Computed values

tetragonal YB₄(100)/Heusler Co₂MnSn(111) interface; r2SCAN+rVV10; work of separation 4.70 J/m²; shortest distance across 1.94 Å; contact potential -0.392 eV
cubic AlP(110)/cubic Y₂O₃(110) interface; r2SCAN+rVV10; work of separation 2.09 J/m²; shortest distance across 1.79 Å; interface dipole 3.26 eV
olivine-type BeAl₂O₄(101)/cubic MgAl₂O₄(111) interface; r2SCAN+rVV10; work of separation 3.43 J/m²; shortest distance across 1.61 Å; interface dipole 2.72 eV
β-WP₂(021)/hexagonal TaB₂(101̄1) interface, lattice match 2; r2SCAN+rVV10; work of separation 1.67 J/m²; shortest distance across 1.96 Å; contact potential 0.814 eV
Pbcm PbO(100) on Ima2 Ca2Ga2O5(010); r2SCAN+rVV10; work of separation 0.496 J/m²; shortest distance across 2.77 Å; interface dipole -0.464 eV
rhombohedral KLaTe₂(112̄0)/rhombohedral Bi₂Te₃(0001) interface; r2SCAN+rVV10; work of separation 0.330 J/m²; shortest distance across 3.34 Å; interface dipole -0.340 eV
bcc Li(100)/tetragonal Ta₄N₅(001) interface; r2SCAN+rVV10; work of separation 2.11 J/m²; shortest distance across 1.94 Å; contact potential 0.301 eV
P4/nmm CaHCl(001) on Fm-3m TbN(100); r2SCAN+rVV10; work of separation 0.347 J/m²; shortest distance across 3.20 Å; interface dipole -0.255 eV
tetragonal Ca₂ZnN₂(001)/cubic GaSb(110) interface; r2SCAN+rVV10; work of separation 0.664 J/m²; shortest distance across 1.93 Å; interface dipole -2.12 eV
orthorhombic NaAlF₄(010)/α-CdP₂(100) interface; r2SCAN+rVV10; work of separation 0.320 J/m²; shortest distance across 2.62 Å; interface dipole -0.643 eV
β-Mn-type Mo₃Al₂C(110)/cubic Ca₃SnO(110) interface; r2SCAN+rVV10 (remark: this method failed a lab check: work of separation); work of separation 1.96 J/m²
tetragonal ZrO₂(001)/cubic RuS₂(100) interface; r2SCAN+rVV10; work of separation 0.770 J/m²; shortest distance across 2.21 Å; interface dipole 0.538 eV